DFT results

PBEsol gives Ag substituting for Co (Ag_Co) in B20 CoSi (remark: not checked against measurements) a relaxation volume of 8.5 Å³, a slope of the formation energy with tensile biaxial strain in the (001) plane of -156 meV/% and a slope of the formation energy with tensile strain under uniaxial stress along [100] of -56 meV/%.